Crystal  Symmetry  Case  Theory  Result
monoclinic KVO2  #12  temperature: 300  Boltzmann equation in PET-OMat, on a structure that the potential relaxed and DFT didn't  share of the lattice thermal conductivity that is tunnelling between modes at 300 K by the Boltzmann equation in a learned potential 4.29 %; share of the heat-carrying phonons' scattering that is by four-phonon collisions at 300 K by the Boltzmann equation in a learned potential 7.1 %; free path beyond which half of the heat is carried at 300 K by the Boltzmann equation in a learned potential 7.5 nm; lattice thermal conductivity along a at 300 K by the Boltzmann equation in a learned potential 7.90 W/(m K); lattice thermal conductivity along b at 300 K by the Boltzmann equation in a learned potential 7.56 W/(m K); lattice thermal conductivity along c at 300 K by the Boltzmann equation in a learned potential 5.40 W/(m K)
orthorhombic KCuS2  #63  -  r2SCANh  computed band gap 1.56 eV
cubic pyrochlore Bi2Ti2O7  -  -  HSE06, on the structure from r2SCAN+rVV10  electronic permittivity in HSE06 6.64
tetragonal V5SbO15  #85  -  r2SCAN, of the electrons alone, at long wavelengths  birefringence 0.403; refractive index 2.446
orthorhombic K2Ge2O5  #60  no spin  r2SCAN+U+rVV10  energy of formation -1.94 eV/atom
monoclinic Ba2LaNbO6  #14  temperature: 600  Boltzmann equation in r2SCAN  mean width of the phonons, as a share of their frequency, at 600 K by the Boltzmann equation in r2SCAN 20.97 %
orthorhombic Ag3Cd3In  #40  (001) facet  DFT (PBEsol)  surface energy 0.70 J/m2
orthorhombic AgSbTeO6  #33  -  r2SCAN meta-GGA  density 6.69 g/cm³; cohesive energy 3.81 eV/atom